Simulation summary

- Ti-Au-Zn-Ga compound TiAuZnGa [Pmmm, #47]: HSE06 calculated band gap 0.00 eV